According to rev-vdW-DF2, HCHO adsorbed on Ir(111) already carrying 2.9 CH2CHCH2 adsorbates per square nanometre (lateral cell area: 1.03 nm²) has a net Bader charge on the adsorbate of -0.52 e, a work function change on adsorption of 0.20 eV and a highest harmonic wavenumber of the adsorbate of 2914 cm-1.

At the rev-vdW-DF2 level, HCOO adsorbed on Mo(321) already carrying 3.0 (CH3)3CN adsorbates per square nanometre (lateral cell area: 1.67 nm²) (remark: the layer rearranges into a higher form than its reference, and a lower one may exist; the layer has a lower arrangement that the search missed; the search may have missed a lower arrangement of the layer) shows a net Bader charge on the adsorbate of -0.74 e, a work function change on adsorption of -0.02 eV and a highest harmonic wavenumber of the adsorbate of 2949 cm-1.

According to r2SCAN+rVV10, aniline adsorbed on GaN(10-10), with one NH2 on each top Ga and one H on each top N (non-dissociative adsorption, θ = 1.01 nm⁻²) has a net Bader charge on the adsorbate of -0.03 e and a vacuum level shift on adsorption of 0.17 eV.

According to r2SCAN+rVV10, acetic acid adsorbed on bare Ge(111), with adatoms and rest atoms (2×2) (non-dissociative adsorption, θ = 0.60 nm⁻²) (remark: at best metastable, as a reacted form is lower in r2SCAN+rVV10) has a net Bader charge on the adsorbate of -0.05 e and a vacuum level shift on adsorption of -0.20 eV.

At the rev-vdW-DF2 level, AlH(CH3)2 adsorbed on Al/Ni-terminated NiAl(110) precovered with 3.2 PF3 per nm² (0.94 nm² cell) shows a net Bader charge on the adsorbate of 0.25 e, a work function change on adsorption of -0.12 eV and a highest harmonic wavenumber of the adsorbate of 3045 cm-1.

At the r2SCAN+rVV10 level, acetylacetone (enol) adsorbed on bare rutile GeO2(110) (non-dissociative adsorption, θ = 0.93 nm⁻²) (remark: at best metastable, as a reacted form is lower in r2SCAN+rVV10) shows a net Bader charge on the adsorbate of 0.12 e and a vacuum level shift on adsorption of -1.77 eV.

According to rev-vdW-DF2, atomic I adsorbed on Rh(111) precovered with 1.9 (EtCp) per nm² (1.57 nm² cell) has a net Bader charge on the adsorbate of -0.13 e, a work function change on adsorption of 0.03 eV and a highest harmonic wavenumber of the adsorbate of 116 cm-1.

According to rev-vdW-DF2, Ru(CO)5 adsorbed on Al-terminated RuAl(100) precovered with 16.1 H per nm² (1.61 nm² cell) has a net Bader charge on the adsorbate of -3.86 e, a work function change on adsorption of -0.19 eV and a highest harmonic wavenumber of the adsorbate of 2066 cm-1.

At the r2SCAN+rVV10 level, B2H6 on fluorinated cubic bixbyite In2O3(111) with F_br at 3.4 nm⁻² (non-dissociative adsorption, θ = 0.56 nm⁻²) (remark: at best metastable, as a reacted form is lower in r2SCAN+rVV10) shows a net Bader charge on the adsorbate of 0.05 e and a vacuum level shift on adsorption of -0.25 eV.

At the r2SCAN+rVV10 level, ZnEt2 adsorbed on a free monolayer of MoSe2 (non-dissociative adsorption, θ = 0.66 nm⁻²) shows a net Bader charge on the adsorbate of -0.02 e and a vacuum level shift on adsorption of -0.04 eV.

According to rev-vdW-DF2, SiH2CH3 on N(CH3)2-covered, Si-terminated NbSi2(10-12) (N(CH3)2 coverage 3.9 nm⁻²) (lateral cell area: 1.53 nm²) (remark: the surface itself rearranges) has a net Bader charge on the adsorbate of -0.48 e, a work function change on adsorption of -0.09 eV and a highest harmonic wavenumber of the adsorbate of 3032 cm-1.

At the rev-vdW-DF2 level, cyclo[C(CHCH3)CHCHCHCH] adsorbed on Ni-terminated δ-Ni2Si(100) (axes b < a < c) precovered with 15.3 Si per nm² (lateral cell area: 1.05 nm²) shows a net Bader charge on the adsorbate of -1.07 e, a work function change on adsorption of -0.20 eV and a highest harmonic wavenumber of the adsorbate of 3132 cm-1.

At the rev-vdW-DF2 level, CH3CCH2 on the Ni/Si-terminated NiSi(010) surface (b < a < c setting) shows a net Bader charge on the adsorbate of -1.40 e, a work function change on adsorption (one adsorbate per 1.16 nm²) of -0.31 eV and a highest harmonic wavenumber of the adsorbate of 2990 cm-1.

At the rev-vdW-DF2 level, HI on F/Ru(0001) at an F precoverage of 11.8 atoms/nm² (lateral cell area: 1.02 nm²) shows a net Bader charge on the adsorbate of 0.40 e, a work function change on adsorption of -0.87 eV and a highest harmonic wavenumber of the adsorbate of 2099 cm-1.

According to rev-vdW-DF2, Si3H8* on (CH3)3CN-precovered Si-terminated t-MoSi2(112) (2.4 (CH3)3CN per nm²) (lateral cell area: 1.65 nm²) has a net Bader charge on the adsorbate of 0.01 e, a work function change on adsorption of 0.11 eV and a highest harmonic wavenumber of the adsorbate of 2162 cm-1.

At the r2SCAN+rVV10 level, BCl3 adsorbed on a fluorinated α-Al2O3(0001) surface bearing 5.1 terminal F/nm² and 5.1 bridging F/nm² (non-dissociative adsorption, θ = 0.73 nm⁻²) (remark: at best metastable, as a reacted form is lower in r2SCAN+rVV10) shows a net Bader charge on the adsorbate of 0.04 e and a vacuum level shift on adsorption of -0.38 eV.

According to rev-vdW-DF2, NH2N adsorbed on the Pt(111) surface has a net Bader charge on the adsorbate of -0.23 e, a work function change on adsorption (one adsorbate per 1.29 nm²) of -0.69 eV and a highest harmonic wavenumber of the adsorbate of 3457 cm-1.

According to rev-vdW-DF2, adsorbed CH3NH on θ-CuAl2(101) with mixed Al/Cu termination has a net Bader charge on the adsorbate of -0.69 e, a work function change on adsorption (one adsorbate per 1.41 nm²) of -0.34 eV and a highest harmonic wavenumber of the adsorbate of 3367 cm-1.

At the r2SCAN+rVV10 level, adsorption of BCl3 on fluorinated wurtzite ZnO(0001) carrying 5.6 bridging F per square nanometre (non-dissociative adsorption, θ = 0.92 nm⁻²) (remark: the slab has an unscreened polarization field; a bond of the surface opens) shows a net Bader charge on the adsorbate of 0.17 e and a vacuum level shift on adsorption of 0.38 eV.

According to rev-vdW-DF2, Si2Cl6 adsorbed on Si-terminated PtSi(011) (axes b < a < c) precovered with 3.8 CH3 per nm² (1.58 nm² cell) has a net Bader charge on the adsorbate of -0.06 e, a work function change on adsorption of 0.08 eV and a highest harmonic wavenumber of the adsorbate of 593 cm-1.

According to r2SCAN+rVV10, HfCp2Me2 adsorbed on bare θ-TaN(0001), ending in Ta (non-dissociative adsorption, θ = 1.12 nm⁻²) (remark: partly dissociated, with a bond stretched by over 18%; the surface is metastable, as it has a lower form; at best metastable, as a reacted form is lower in r2SCAN+rVV10) has a net Bader charge on the adsorbate of -3.37 e and a work function change on adsorption of -2.01 eV.

At the r2SCAN+rVV10 level, atomic N adsorbed on bare tetragonal W2N(001), of the β-Mo2N type (0.68/nm² coverage) (remark: the surface is metastable, as it has a lower form) shows a net Bader charge on the adsorbate of -1.31 e, a work function change on adsorption of 0.06 eV and a magnitude of the adsorbate's Hirshfeld spin moment of 0.00 μB.

At the rev-vdW-DF2 level, IrF adsorbed on Si-terminated IrSi(011) (axes b < a < c) carrying 5.1 preadsorbed F per nm² (lateral cell area: 1.57 nm²) (remark: the surface itself rearranges) shows a net Bader charge on the adsorbate of -0.85 e, a work function change on adsorption of 0.12 eV and a highest harmonic wavenumber of the adsorbate of 591 cm-1.

At the r2SCAN+rVV10 level, the N adatom on Br-terminated Si(100)(2×1), both atoms of each dimer bearing one Br (0.85/nm² coverage) (remark: distant slab atoms move, so it may depend on the cell's size; a bond of the surface opens) shows a net Bader charge on the adsorbate of -2.35 e, a vacuum level shift on adsorption of -0.06 eV and a magnitude of the adsorbate's Hirshfeld spin moment of 0.04 μB.

According to r2SCAN+rVV10, EtSH adsorbed on β-Si3N4(0001) with 6.0 Si-H and 6.0 NH per nm² (non-dissociative adsorption, θ = 0.67 nm⁻²) has a net Bader charge on the adsorbate of 0.02 e and a vacuum level shift on adsorption of -0.28 eV.

According to rev-vdW-DF2, MoCl4 adsorbed on Si-terminated Mo3Si(110) precovered with 7.4 CH3 per nm² (1.35 nm² cell) (remark: the layer has a lower arrangement that the search missed) has a net Bader charge on the adsorbate of -0.12 e, a work function change on adsorption of 0.45 eV and a highest harmonic wavenumber of the adsorbate of 411 cm-1.

According to rev-vdW-DF2, Co(CH2CHCH2)(CO)3 adsorbed on Co/Si-terminated CoSi(100) precovered with 6.4 Cl per nm² (1.56 nm² cell) (remark: the surface itself rearranges; the layer rearranges into a higher form than its reference, and a lower one may exist) has a net Bader charge on the adsorbate of -1.05 e, a work function change on adsorption of -0.38 eV and a highest harmonic wavenumber of the adsorbate of 3131 cm-1.

At the r2SCAN+rVV10 level, ZrCl4 adsorbed on the clean Cu(110) surface (non-dissociative adsorption, θ = 0.93 nm⁻²) shows a net Bader charge on the adsorbate of -0.47 e and a work function change on adsorption of 0.19 eV.

According to rev-vdW-DF2, CH3C(CH3)N adsorbed on Al/Cu-terminated η2-CuAl (001) (b < c < a axis convention) has a net Bader charge on the adsorbate of -0.91 e, a work function change on adsorption (one adsorbate per 1.23 nm²) of -0.70 eV and a highest harmonic wavenumber of the adsorbate of 3007 cm-1.

At the rev-vdW-DF2 level, Ti(CH3)Cp2 adsorbed on Si/Ti-terminated C54-TiSi2(131) (axes a < b < c) (remark: an adsorbate's ring lies on the surface, and has nearly left its metal) shows a net Bader charge on the adsorbate of -0.18 e, a work function change on adsorption (one adsorbate per 1.84 nm²) of -0.53 eV and a highest harmonic wavenumber of the adsorbate of 3154 cm-1.

At the r2SCAN+rVV10 level, NO adsorbed on α-cristobalite SiO2(101) with 4.9 F per nm² (coverage 0.61 per nm², intact) shows a net Bader charge on the adsorbate of 0.01 e, a vacuum level shift on adsorption of -0.06 eV and a magnitude of the adsorbate's Hirshfeld spin moment of 0.97 μB.

At the r2SCAN+rVV10 level, SF6 adsorbed on bare Cu2O(111) (coverage 0.81 per nm², intact) (remark: at best metastable, as a reacted form is lower in r2SCAN+rVV10) shows a net Bader charge on the adsorbate of -0.06 e and a vacuum level shift on adsorption of -0.20 eV.